Computed values

crystal & space group & system & theory & remark & result \\
\hline
TiPo(11-20) surface & P63/mmc, No. 194 & 9.3 Å film & DFT (PBEsol) & - & calculated band gap 0.00 eV \\
RhIn2(111) surface & Fm-3m, No. 225 & 10.9 Å film & PBEsol+DMFT & - & largest lasting moment of a d shell in the paramagnet 0.035 μB; largest instantaneous moment of a d shell 1.110 μB; mass enhancement of the quasiparticles 1.053 \\
GaAl2N2P & P3m1 & (11-20) surface, 5.0 Å film & HSE06 hybrid DFT & - & calculated smallest direct gap 1.824 eV \\
1T-Li2NiO2(0001) surface & - & 14.8 Å film & LAK & doubtful: it includes the strain energy of another functional's geometry & surface energy 0.51 J/m² \\